First-principles data

Compound  Space group  System  Theory  Remark  Result
tetragonal BaRh$_2$SnAs  I4mm  antimony atom occupying an arsenic lattice site (Sb$_\text{As}$), site fraction 1/5  HSE06  -  D(E) averaged from about 0.4 eV below to about 0.4 eV above E$_F$ 0.366 states/eV per atom
orthorhombic Mg$_5$Au$_6$Ga(001)  Immm  film thickness 13.9 Å  PBEsol  -  electron work function 4.09 eV
hexagonal Pd$_2$Sn$_3$  P6$_3$/mmc  indium atom occupying a palladium lattice site (In$_\text{Pd}$), site fraction 1/12  r²SCAN  -  D(E) averaged from about 0.4 eV below to about 0.4 eV above E$_F$ 0.365 states/eV per atom
epsilon-indium monoselenide  -  2D sheet, 2-layer  r2SCAN+D3(BJ)  -  ionization potential 5.90 eV
Pb4SnSe2Te3  I4mm  (100) surface, 6.7 Å film  r²SCAN  -  ionization potential 4.36 eV
cubic PdAl$_2$  Fm-3m  silver atom occupying a palladium lattice site (Ag$_\text{Pd}$), site fraction 1/8  r2SCAN+rVV10  -  substitution energy E$_{sub}$ 1.78 eV
BaScCuS3  Cmcm  As substituting for S (6-fold site), 1 in 18  SCAN+rVV10  doubtful: it includes the strain energy of another functional's geometry  substitution energy E$_{sub}$ 2.96 eV
orthorhombic Cs$_3$RbC$_4$O$_4$  Amm2  -  PBEsol  -  mean atomic volume 20.3 Å³/atom
Ca2Rh3Al  R-3m  neutral Al-on-Ca antisite, 24-atom cell  rev-vdW-DF2  -  D(E) averaged from about 0.4 eV below to about 0.4 eV above E$_F$ 0.658 states/eV per atom
stannite copper zinc germanium selenide  I-42m  rhenium atom occupying a copper lattice site (Re$_\text{Cu}$), site fraction 1/8  PBE0  doubtful  total magnetic moment per cell 0.250 μB; maximum site-projected spin moment 0.021 μB
tetragonal Ag$_2$InSnTe$_4$  I-42m  -  r²SCAN  -  a 6.595 Å; c-axis length 12.93 Å
monoclinic Cs$_2$Cd$_2$OSe$_2$(010)  C2/m  film thickness 6.5 Å  r²SCAN  -  surface formation energy 0.39 J m-2